Simulation summary

An atomically thin sheet of WMoS₄ (-0.75% uniaxial strain in its plane, at right angles to a shortest lattice vector) was studied in DFT (PBE), where its ionization energy equals 5.8 eV.

Within DFT (PBE), an atomically thin sheet of CuGaBr₄ is found to have an ionization energy of 5.2 eV.